decomposition step of surface-bound cyclic CH(SiCl3)CHCHCHCH to cyclic CH(SiCl2)CHCHCHCH plus adsorbed Cl on Co/Si-terminated CoSi2(110) by RPBE//rev-vdW-DF2 => activation energy from the adsorbed reactant 1.13 eV, apparent activation barrier, referenced to the gas-phase reactant 1.14 eV